Relaxed structures from a DFT study of Sn on Si's site next to interstitial H in SiO2 (P3221)

They can include metastable forms and reference structures, such as a clean host or a free molecule. Learned potentials proposed many of the starting structures, and made any amorphous part.

A periodic cell (HO96Si47Sn, charge -1), relaxed in HSE06:
145
Lattice="-12.2981 4.2602 0 -2.4596 -12.7805 0 7.3788 4.2602 10.8321" pbc="T T T"
Si -6.105 -10.504 0.012
Si -8.673 -6.293 0.02
Si -1.199 -1.967 0.056
O -2.279 -5.986 0.564
O -7.074 2.567 0.631
O -4.664 -10.243 0.654
O -9.627 -1.775 0.698
O -4.705 -1.775 0.673
O -12.057 2.473 0.733
O -7.25 -6.122 0.75
O -12.113 -2.613 0.876
O -9.796 -6.733 1.068
O -4.723 -6.724 1.139
O -7.158 -2.543 1.092
O -9.527 1.839 1.079
O -2.244 -2.471 1.182
O -4.663 1.765 1.158
O -2.422 -11.616 1.308
H -1.534 -11.195 1.33
O -12.451 -6.249 1.323
Si -1.204 -6.531 1.634
Si -3.726 -10.885 1.815
Si -6.158 -6.573 1.841
Si -8.581 -2.298 1.802
Si -3.707 -2.303 1.828
Si -10.951 2.001 1.796
Si -6.112 2.02 1.799
Si -11.091 -6.644 2.03
O -1.717 -7.854 2.363
O -9.079 -3.684 2.449
O -4.217 -3.715 2.42
O -11.325 0.548 2.386
O -6.664 0.637 2.413
O -6.567 -7.977 2.514
O -2.146 0.715 2.474
O -8.806 4.681 2.709
O -0.978 -5.4 2.763
O -3.475 -9.732 2.93
O -6.085 -5.455 3
O -8.455 -1.187 2.963
O 1.435 -1.209 3.017
O -6.029 3.101 2.995
O -3.688 -1.269 3.066
O -10.782 -5.556 3.184
Si -2.563 -8.561 3.524
Si -0.045 -4.309 3.478
Si -5.112 -4.333 3.616
Si -7.527 -0.035 3.596
Si -7.523 -8.583 3.666
Si -9.919 -4.314 3.677
Si -2.793 -0.076 3.685
Si -9.93 4.151 3.729
O -0.951 -3.114 4.053
O -3.518 -7.477 4.248
O -8.408 -7.401 4.311
O -10.901 -3.19 4.279
O -6.036 -3.203 4.293
O -8.463 1.07 4.3
O 1.455 1.095 4.286
O -3.732 0.927 4.519
O -1.523 -9.131 4.621
O -4.137 -4.976 4.728
O 0.786 -4.949 4.7
O -6.544 -0.663 4.704
O -1.656 -0.673 4.672
O -8.912 -4.841 4.822
O -4.164 3.516 4.814
O -9.136 3.52 4.976
Si -1.081 -2.057 5.26
Si -8.452 -6.252 5.446
Si -3.594 -6.343 5.387
Si 1.326 -6.293 5.396
Si -6.064 -2.032 5.404
Si 1.408 2.302 5.352
Si -8.553 2.13 5.511
Si -3.675 2.165 5.542
O -2.134 -6.074 6.013
O -9.514 -1.786 6.013
O -4.585 -1.824 5.992
O 0.335 -1.799 5.986
O 2.852 2.532 6.026
O -6.988 -6.022 6.057
O -7.098 2.389 6.139
O -2.179 2.407 6.082
O -2.106 -2.684 6.327
O 0.372 1.936 6.523
O -4.574 -6.841 6.568
O 0.331 -6.732 6.584
O 2.735 -2.668 6.644
O -7.069 -2.418 6.598
O -7.007 6.057 6.61
O -4.637 1.793 6.776
Si -3.485 -2.315 7.063
Si -6.005 -6.513 7.236
Si -1.137 -6.515 7.201
Si 1.283 -2.264 7.212
Si -8.533 -2.201 7.233
Si 3.82 2.047 7.22
Si -1.071 2.066 7.203
Si -6.12 1.998 7.36
O -3.968 -3.642 7.815
O -1.611 -7.898 7.868
O 3.274 -7.84 7.906
O 0.685 -3.576 7.909
O -1.362 0.657 7.904
O 3.278 0.68 7.876
O -4.154 4.927 7.888
O -3.222 -1.058 8.033
O -6.63 0.654 8.068
O -5.885 -5.371 8.347
O 3.702 -5.284 8.319
O 1.376 -1.062 8.285
O -1.089 3.22 8.33
O -1.119 -5.393 8.355
O -6.082 3.207 8.426
O 3.866 3.175 8.366
Si -2.445 0.034 8.919
Si 2.328 -8.471 9.047
Si -0.222 -4.253 9.048
Si -5.017 -4.146 8.965
Si 2.272 0.078 8.982
Si -5.096 4.32 9.043
Si -0.141 4.325 9.012
Si 4.555 -4.179 9.131
O -5.915 -2.958 9.467
O 3.574 -2.952 9.548
O -3.344 1.269 9.467
O 1.325 1.239 9.576
O -1.049 5.505 9.613
O 1.353 -7.355 9.675
O -1.192 -3.152 9.698
O -6.019 5.447 9.717
O 0.719 -4.873 10.197
O -4.096 -4.773 10.155
Sn -5.154 -1.205 10.25
O -1.663 -0.624 10.165
O 3.103 -0.512 10.231
O -4.133 3.672 10.163
O 0.722 3.684 10.217
O 5.672 3.663 10.225
O 5.258 -4.732 10.433
Si -3.611 2.257 10.715
Si 3.62 -1.932 10.793
Si 1.24 2.279 10.807
Si -1.139 6.625 10.776

A periodic cell (HO96Si47Sn, charge +1), relaxed in HSE06:
145
Lattice="-12.2981 4.2602 0 -2.4596 -12.7805 0 7.3788 4.2602 10.8321" pbc="T T T"
Si -8.471 -6.28 0.007
Si -10.968 -2.016 0.004
Si -1.172 -1.943 0.019
O -4.638 -10.284 0.615
O -7 -6.036 0.601
O -2.168 -6.026 0.584
O -4.624 -1.75 0.64
O -9.521 -1.781 0.656
O -7.128 2.503 0.663
O -12.071 2.746 0.749
O -11.705 -5.791 0.774
H 0.164 0.416 1.005
O -2.296 -11.388 1.149
O -9.627 1.777 1.072
O -4.641 1.817 1.137
O -9.385 -6.814 1.233
O -4.58 -6.746 1.193
O -11.997 -2.464 1.156
O -7.062 -2.491 1.157
O -2.181 -2.467 1.159
Si -3.767 -10.83 1.831
Si -6.049 -6.52 1.813
Si -1.167 -6.495 1.76
Si -8.508 -2.253 1.818
Si -3.649 -2.277 1.808
Si -6.094 2.028 1.803
Si -11.025 2.053 1.805
Si -10.808 -6.519 1.912
O -11.518 -7.88 2.4
O -1.615 -7.909 2.402
O -4.146 -3.668 2.441
O 0.693 -3.582 2.384
O -6.565 -7.904 2.456
O -9.007 -3.636 2.477
O -6.57 0.638 2.451
O -1.858 0.612 2.469
O -3.415 -9.701 2.88
O -1.133 -5.375 2.922
O -6.029 -5.396 2.969
O -3.617 -1.199 3.014
O -8.438 -1.121 2.967
O 1.423 -1.125 2.985
O -6.018 3.153 2.954
O -10.733 -5.499 3.146
Si -7.524 -8.508 3.607
Si -2.54 -8.522 3.566
Si -5.073 -4.276 3.618
Si -0.181 -4.251 3.574
Si -7.495 0.013 3.615
Si -9.941 4.286 3.612
Si -9.872 -4.25 3.688
Si -2.724 -0.046 3.676
O -8.45 -7.353 4.242
O -3.51 -7.396 4.16
O 1.402 1.161 4.228
O -10.866 -3.14 4.283
O -5.974 -3.127 4.294
O -1.085 -3.121 4.278
O -3.64 1.089 4.34
O -8.418 1.163 4.265
O 0.797 -4.892 4.68
O -1.652 -9.143 4.753
O -4.143 -4.93 4.763
O -8.907 -4.81 4.849
O -6.549 -0.612 4.76
O -1.686 -0.62 4.758
O -4.146 3.62 4.765
O -8.997 3.681 4.757
Si -8.484 -6.254 5.426
Si -3.592 -6.317 5.36
Si 1.321 -6.237 5.392
Si -6.052 -1.987 5.43
Si -1.125 -1.979 5.416
Si -8.501 2.295 5.411
Si 1.309 2.255 5.414
Si -3.653 2.255 5.462
O -7.014 -6.094 6.049
O -2.148 -6.057 6.015
O 0.336 -1.707 6.029
O -4.6 -1.752 6.096
O -9.536 -1.693 6.053
O -2.176 2.469 6.062
O 2.755 2.484 6.072
O -7.057 2.576 6.06
O -4.572 -6.92 6.49
O 0.28 1.743 6.543
O 0.316 -6.724 6.554
O 2.781 -2.452 6.564
O -7.08 -2.433 6.591
O -2.105 -2.44 6.608
O -7.058 6.043 6.565
O -4.633 1.814 6.662
Si -6.007 -6.66 7.161
Si -1.144 -6.512 7.193
Si -3.574 -2.272 7.224
Si -8.543 -2.201 7.215
Si 1.325 -2.204 7.207
Si -1.162 1.986 7.222
Si 3.785 2.006 7.215
Si -6.104 2.072 7.255
O -4.029 -3.716 7.782
O 0.782 -3.586 7.829
O -4.124 4.776 7.821
O -1.647 -7.887 7.861
O 3.24 -7.84 7.867
O -1.691 0.609 7.882
O 3.289 0.634 7.892
O -6.681 0.69 7.852
O -5.862 -5.569 8.333
O -1.083 -5.369 8.332
O 3.796 -5.351 8.397
O 1.391 -1.093 8.373
O -1.059 3.12 8.366
O 3.852 3.139 8.36
O -6.059 3.162 8.446
O -3.552 -1.203 8.454
Si -4.989 -4.361 8.895
Si 2.299 -8.487 9.001
Si -0.145 -4.232 8.977
Si 4.609 -4.099 8.988
Si 2.306 0.055 9.035
Si -5.037 4.255 9.043
Si -0.138 4.275 9.009
Si -2.592 -0.033 9.057
O -6.056 -3.241 9.375
O 3.657 -2.941 9.561
O 1.356 1.215 9.621
O -1.082 5.431 9.626
O 1.342 -7.371 9.652
O -1.083 -3.12 9.661
O -3.545 1.089 9.707
O -5.867 5.458 9.724
O 0.802 -4.857 10.129
O -4.127 -4.843 10.172
O -1.652 -0.645 10.215
O -4.082 3.619 10.167
O 0.769 3.683 10.205
O 5.688 3.684 10.179
O 3.188 -0.511 10.267
O -6.832 -0.297 10.292
Sn -5.919 -1.891 10.688
Si 1.266 -6.24 10.789
Si 3.719 -1.923 10.826
Si 1.297 2.292 10.821
Si -1.176 6.528 10.801

A periodic cell (HO96Si47Sn, net moment 1 μB), relaxed in HSE06:
145
Lattice="-12.2981 4.2602 0 -2.4596 -12.7805 0 7.3788 4.2602 10.8321" pbc="T T T"
Si -6.1 -10.509 0.004
Si -1.193 -1.989 0.036
O -4.652 -10.247 0.64
O -2.253 -6.001 0.56
O -7.084 2.517 0.619
O -7.17 -6.083 0.713
O -9.622 -1.83 0.687
O -4.685 -1.786 0.663
O -12.049 2.497 0.704
O -12.119 -2.639 0.988
O -9.696 -6.748 1.058
O -7.14 -2.539 1.103
O -9.549 1.8 1.099
O -2.317 -11.355 1.217
O -4.68 -6.735 1.152
O -2.225 -2.49 1.174
O -4.647 1.781 1.167
O -12.271 -6.035 1.267
H -1.478 -10.993 1.539
Si -1.236 -6.54 1.691
Si -3.708 -10.844 1.808
Si -6.12 -6.556 1.841
Si -8.564 -2.303 1.808
Si -3.685 -2.3 1.822
Si -10.982 1.995 1.795
Si -6.105 2.016 1.796
Si -10.976 -6.608 2.017
O -1.772 -7.877 2.385
O -4.193 -3.699 2.445
O -11.425 0.571 2.404
O -6.634 0.634 2.431
O -1.99 0.645 2.419
O -6.577 -7.954 2.491
O -9.047 -3.687 2.472
O -11.34 -8.066 2.592
O -1.048 -5.406 2.821
O -3.537 -9.731 2.972
O -6.057 -5.441 3.003
O -8.455 -1.172 2.952
O -3.651 -1.239 3.04
O 1.406 -1.191 2.996
O -6.048 3.129 2.965
O -10.688 -5.598 3.229
Si -0.107 -4.307 3.521
Si -7.544 -8.553 3.637
Si -2.623 -8.555 3.567
Si -5.098 -4.313 3.632
Si -2.732 -0.06 3.641
Si -7.526 -0.026 3.598
Si -9.876 -4.307 3.71
Si -9.948 4.177 3.675
O -1.016 -3.141 4.155
O 1.442 1.13 4.225
O -3.566 -7.45 4.26
O -8.436 -7.369 4.27
O -10.899 -3.206 4.279
O -6.019 -3.179 4.308
O -8.47 1.087 4.281
O -3.658 1.005 4.412
O -1.601 -9.138 4.674
O 0.77 -4.962 4.702
O -1.641 -0.651 4.681
O -6.557 -0.649 4.725
O -4.143 -4.949 4.768
O -4.194 3.557 4.799
O -8.876 -4.81 4.87
O -9.114 3.564 4.902
Si -1.082 -2.021 5.31
Si -8.464 -6.259 5.446
Si -3.602 -6.323 5.409
Si 1.31 -6.306 5.394
Si -6.069 -2.014 5.422
Si 1.359 2.277 5.359
Si -8.539 2.178 5.465
Si -3.662 2.203 5.484
O -2.132 -6.069 6.012
O -9.528 -1.783 6.009
O -4.597 -1.795 6.047
O 0.359 -1.778 5.988
O 2.796 2.509 6.04
O -6.996 -6.093 6.067
O -7.072 2.445 6.067
O -2.183 2.479 6.057
O -2.087 -2.538 6.46
O 0.322 1.823 6.506
O -4.56 -6.838 6.601
O 0.323 -6.764 6.581
O 2.774 -2.596 6.632
O -7.075 -2.411 6.615
O -7.041 6.043 6.585
O -4.623 1.765 6.706
Si -3.525 -2.327 7.122
Si -6.011 -6.571 7.242
Si -1.142 -6.53 7.2
Si 1.309 -2.254 7.21
Si -8.552 -2.205 7.224
Si -1.117 2.036 7.178
Si 3.794 2.031 7.213
Si -6.106 2.011 7.279
O -3.981 -3.719 7.777
O -1.564 0.623 7.819
O -1.65 -7.906 7.862
O 3.264 -7.837 7.907
O 0.733 -3.598 7.871
O 3.269 0.661 7.877
O -4.117 4.861 7.908
O -6.654 0.657 7.955
O -1.102 -5.397 8.346
O 3.694 -5.286 8.32
O -3.409 -1.176 8.283
O 1.368 -1.08 8.317
O -5.927 -5.421 8.361
O -1.07 3.137 8.355
O -6.068 3.173 8.394
O 3.853 3.165 8.352
Si -4.995 -4.244 8.936
Si 2.316 -8.488 9.038
Si -0.182 -4.261 9.015
Si 4.536 -4.119 9.034
Si -2.498 -0.004 8.951
Si 2.269 0.071 8.995
Si -5.089 4.269 9.047
Si -0.151 4.287 9.014
O -5.896 -3.022 9.424
O 3.581 -2.918 9.528
O -3.49 1.104 9.591
O 1.314 1.229 9.58
O -1.089 5.444 9.623
O 1.349 -7.376 9.684
O -1.133 -3.137 9.665
O -6 5.409 9.713
O 0.746 -4.879 10.176
O -4.101 -4.826 10.153
Sn -5.308 -1.33 10.227
O -1.635 -0.625 10.155
O 3.113 -0.499 10.249
O -4.154 3.591 10.174
O 5.678 3.639 10.2
O 0.736 3.68 10.218
O 5.3 -4.632 10.347
Si -1.207 -2.029 10.827
Si 3.639 -1.918 10.799
Si -3.648 2.2 10.784
Si 1.253 2.275 10.81
Si -1.154 6.562 10.789

A periodic cell (HO96Si47Sn, charge -1), relaxed in HSE06:
145
Lattice="-12.2981 4.2602 0 -2.4596 -12.7805 0 7.3788 4.2602 10.8321" pbc="T T T"
Si -6.094 -10.523 0.032
Si -8.637 -6.29 0.024
Si -1.196 -1.978 0.043
H -14.31 -7.375 0.307
O -2.26 -5.956 0.521
O -4.638 -10.292 0.652
O -7.201 -6.098 0.727
O -9.629 -1.79 0.705
O -4.697 -1.776 0.67
O -12.045 2.474 0.702
O -7.048 2.57 0.673
O -12.12 -2.628 0.861
O -9.725 -6.756 1.092
O -4.688 -6.702 1.147
O -7.152 -2.548 1.086
O -9.519 1.856 1.114
O -2.333 -11.587 1.229
O -2.236 -2.47 1.176
O -4.632 1.766 1.203
O -12.276 -5.862 1.307
Si -1.21 -6.523 1.607
Si -3.656 -10.923 1.781
Si -6.131 -6.553 1.836
Si -8.572 -2.304 1.803
Si -3.698 -2.292 1.828
Si -10.962 2.01 1.797
Si -6.083 2.03 1.841
Si -11.053 -6.55 2.005
O -1.773 -7.822 2.33
O -4.201 -3.695 2.445
O -11.345 0.56 2.383
O -6.634 0.645 2.449
O -6.547 -7.958 2.504
O -9.055 -3.688 2.466
O -1.991 0.651 2.506
O -11.41 -8.031 2.556
O -0.979 -5.4 2.743
O -3.412 -9.787 2.913
O -8.447 -1.178 2.949
O -6.073 -5.436 2.998
O -3.68 -1.233 3.042
O 1.379 -1.197 3.016
O -6.003 3.123 3.026
O -10.641 -5.642 3.283
Si -2.547 -8.577 3.503
Si -0.054 -4.315 3.474
Si -5.093 -4.331 3.633
Si -7.53 -0.031 3.605
Si -7.488 -8.552 3.676
Si -9.863 -4.325 3.714
Si -2.759 -0.076 3.689
Si -9.975 4.199 3.658
O -0.971 -3.141 4.076
O -3.526 -7.535 4.269
O -8.356 -7.363 4.326
O -10.882 -3.216 4.285
O -6.009 -3.211 4.336
O -8.47 1.078 4.292
O 1.418 1.104 4.298
O -3.696 0.982 4.456
O -1.466 -9.102 4.583
O -4.116 -5.01 4.723
O 0.791 -4.968 4.679
O -6.571 -0.672 4.726
O -1.718 -0.719 4.746
O -4.118 3.554 4.82
O -8.837 -4.787 4.873
O -9.095 3.571 4.855
Si -1.135 -2.112 5.303
Si 1.426 2.331 5.339
Si -3.576 -6.376 5.386
Si 1.34 -6.303 5.384
Si -6.066 -2.026 5.432
Si -8.41 -6.223 5.469
Si -8.552 2.192 5.456
Si -3.658 2.18 5.526
O -2.11 -6.102 5.999
O -9.496 -1.782 5.992
O -4.592 -1.777 6.012
O 0.27 -1.831 6.036
O 2.877 2.533 6.008
O -6.95 -6.006 6.096
O -2.176 2.39 6.11
O -7.1 2.454 6.095
O -2.172 -2.781 6.343
O 0.391 2.02 6.526
O -4.541 -6.837 6.596
O 0.358 -6.73 6.587
O 2.731 -2.573 6.599
O -7.058 -2.414 6.642
O -6.983 6.074 6.615
O -4.655 1.785 6.724
Si -3.506 -2.275 7.094
Si -1.111 -6.504 7.199
Si -8.542 -2.189 7.233
Si 1.286 -2.247 7.221
Si 3.835 2.045 7.207
Si -1.045 2.115 7.222
Si -5.972 -6.519 7.266
Si -6.133 2.02 7.311
O -1.577 -7.869 7.905
O 3.255 -7.822 7.913
O 0.772 -3.584 7.941
O -4.1 -3.494 7.94
O 3.286 0.677 7.855
O -4.128 4.916 7.898
O -3.111 -0.986 7.96
O -6.68 0.682 8.001
O -1.266 0.726 7.981
O -1.093 -5.355 8.327
O 3.678 -5.268 8.315
O 1.365 -1.04 8.289
O -1.093 3.291 8.326
O -5.86 -5.396 8.4
O -6.067 3.206 8.401
O 3.865 3.167 8.362
Si -2.387 0.067 8.922
Si 2.316 -8.476 9.046
Si 2.275 0.097 8.972
Si -5.087 4.31 9.039
Si -0.126 4.359 9.033
Si -5.065 -4.156 9.073
Si -0.179 -4.248 9.051
Si 4.538 -4.144 9.096
O 3.559 -2.922 9.53
O -3.341 1.259 9.469
O 1.339 1.269 9.559
O -1.028 5.534 9.647
O 1.335 -7.381 9.698
O -6.05 -3.098 9.724
O -1.145 -3.134 9.687
O -6.019 5.435 9.706
O 0.728 -4.895 10.215
O -4.056 -4.758 10.195
Sn -5.174 -1.207 10.188
O -1.672 -0.624 10.187
O 3.101 -0.486 10.228
O -4.134 3.664 10.167
O 0.721 3.697 10.237
O 5.685 3.659 10.211
O 5.257 -4.692 10.393
Si -3.611 2.248 10.717
Si 3.629 -1.906 10.78
Si 1.246 2.286 10.807
Si -1.114 6.638 10.823
